Q: What does GFN1-xTB (tight binding) give for Ga5AlAs6 [Cm] (remark: without LO-TO splitting)?
A: The top optical phonon is 322 cm-1.

Task: estimate the PBEsol result for BiThSe [No. 129] (on the lattice of ThSbSe) (remark: without LO-TO splitting).
Answer: top optical phonon 166 cm-1